Simulation summary

vdW-DF2 gives La3RhAl3Ge2 (P31m) a density of states within about 0.4 eV of the Fermi energy of 0.454 states/eV per atom.

r2SCAN+SOC predicts that K at the Mo position (K_Mo) (site 1 of 2) in MoN (P6_3/mmc) (1 in 16) has a density of states within about 0.4 eV of the Fermi energy of 0.368 states/eV per atom.

HSE12 gives Pb at the In position (Pb_In) (10-fold site) in In5Rh (I4/mcm) (1 in 20) (remark: doubtful) a density of states within about 0.4 eV of the Fermi energy of 0.330 states/eV per atom.

r2SCAN predicts that As substituting for Co in Co2B (I4/mcm) (1 in 16) has a density of states within about 0.4 eV of the Fermi energy of 0.605 states/eV per atom, a spin polarization P close to the Fermi level of -54.02 %, a total spin magnetic moment of the cell of 16.91 μB and a highest spin magnetic moment among all atomic sites of 1.562 μB.

r2SCAN gives AlAu (P-31m) a density of states within about 0.4 eV of the Fermi energy of 0.190 states/eV per atom.

r2SCAN+SOC gives Au at the Mo position (Au_Mo) in A15 IrMo3 (1 in 24) a density of states within about 0.4 eV of the Fermi energy of 0.881 states/eV per atom.

SOGGA11 gives Cd at the Ta position (Cd_Ta) in D022 Pd3Ta (1 in 9) a density of states within about 0.4 eV of the Fermi energy of 0.422 states/eV per atom.

r2SCAN gives a neutral Sn vacancy (10-fold site) in PtNi2Sn4 (R-3m) (28-atom cell) a density of states within about 0.4 eV of the Fermi energy of 0.378 states/eV per atom.

r2SCAN predicts that Zn2Sn2PBiSb2 (C2) has a density of states within about 0.4 eV of the Fermi energy of 0.037 states/eV per atom.

HSE06 predicts that Ag substituting for Ni (5-fold site) in Sr2CuNi3Sb4 (C222) (1 in 9) has a density of states within about 0.4 eV of the Fermi energy of 0.354 states/eV per atom.

MS1 predicts that Pt4Sc2SiGe (Amm2) has a density of states within about 0.4 eV of the Fermi energy of 0.283 states/eV per atom and a ΔE_mix vs. Cmcm ScPt2Si and Cmcm ScPt2Ge of 1.828 meV atom⁻¹.

r2SCAN predicts that Co substituting for Cr in Cr2Hf2C3 (P-1) (1 in 10) has a density of states within about 0.4 eV of the Fermi energy of 0.532 states/eV per atom.

MVS gives Co6ZrSi4 (P-6m2) a density of states within about 0.4 eV of the Fermi energy of 0.653 states/eV per atom.

SG4 gives Ta at the Nb position (Ta_Nb) in Co9WNb2 (P4/mmm) (1 in 8) a density of states within about 0.4 eV of the Fermi energy of 0.973 states/eV per atom.

v2-sregTM predicts that Zr5HfN6 (P-62m) has a density of states within about 0.4 eV of the Fermi energy of 0.589 states/eV per atom.

PBEsol gives Pd5ScTe (P4/mmm) a density of states within about 0.4 eV of the Fermi energy of 0.371 states/eV per atom.

MS0 predicts that Cd substituting for Al in NbCo4Al (F-43m) (1 in 4) has a density of states within about 0.4 eV of the Fermi energy of 0.521 states/eV per atom, a spin polarization P close to the Fermi level of 17.61 %, a total spin magnetic moment of the cell of 15.19 μB and a highest spin magnetic moment among all atomic sites of 1.075 μB.

HSE06 gives Zn at the Pt position (Zn_Pt) in Au3Pt (Pmm2) (1 in 8) a density of states within about 0.4 eV of the Fermi energy of 0.290 states/eV per atom.

r2SCAN gives a neutral vacancy on the Mg sublattice (V_Mg) (next to 12 Mg) in GaZnMg14 (P-6m2) (48-atom cell) (remark: doubtful) a density of states within about 0.4 eV of the Fermi energy of 0.335 states/eV per atom.

r2SCAN+rVV10 gives neutral interstitial H (H_i) in ZnPd6Co (P4/mmm) (32-atom cell) a density of states within about 0.4 eV of the Fermi energy of 0.832 states/eV per atom, a spin polarization P close to the Fermi level of -22.17 %, a total spin magnetic moment of the cell of 12.81 μB and a highest spin magnetic moment among all atomic sites of 2.305 μB.

r2SCAN+rVV10 gives SnNiMg14 (Amm2) a density of states within about 0.4 eV of the Fermi energy of 0.371 states/eV per atom.

HSE06 predicts that Cd at the In position (Cd_In) in In3Rh2La3 (P31m) (1 in 9) has a density of states within about 0.4 eV of the Fermi energy of 0.575 states/eV per atom.

HSE12s+SOC gives a neutral vacancy on the Zr sublattice (V_Zr) in GaZrSc2N (P4/mmm) (30-atom cell) a density of states within about 0.4 eV of the Fermi energy of 0.409 states/eV per atom.

PBEsol predicts that Zr at the W position (Zr_W) in MnP-type WP (1 in 16) has a density of states within about 0.4 eV of the Fermi energy of 0.466 states/eV per atom.

r2SCAN predicts that a neutral vacancy on the W sublattice (V_W) in PtIr9W2 (P4/mmm) (48-atom cell) has a density of states within about 0.4 eV of the Fermi energy of 0.725 states/eV per atom.

PBEsol+SOC predicts that 6H-FeBaO3 has a density of states within about 0.4 eV of the Fermi energy of 0.267 states/eV per atom, a highest spin magnetic moment among all atomic sites of 3.455 μB and a maximum magnitude of the site-projected orbital moment of 0.032 μB.

HSE03 predicts that Pt3Pd3W2 (C222) has a density of states within about 0.4 eV of the Fermi energy of 0.456 states/eV per atom.

r2SCAN+rVV10 gives I substituting for Te (site 1 of 2) in Pt4SSe5Te2 (P3m1) (1 in 6) a density of states within about 0.4 eV of the Fermi energy of 0.303 states/eV per atom.

r2SCAN predicts that Sc3CoAl3Sn2 (P31m) has a density of states within about 0.4 eV of the Fermi energy of 0.418 states/eV per atom.

PBEsol gives a neutral vacancy on the Se sublattice (V_Se) (next to 4 Ni) in Ni5PdSe8 (I-4m2) (28-atom cell) a density of states within about 0.4 eV of the Fermi energy of 0.561 states/eV per atom.

LDA gives ZnAu2Pd2 (Fmmm) a density of states within about 0.4 eV of the Fermi energy of 0.292 states/eV per atom.

r2SCAN predicts that I at the S position (I_S) (site 1 of 3) in MoTaS3Se (Cm) (1 in 18) has a density of states within about 0.4 eV of the Fermi energy of 0.420 states/eV per atom.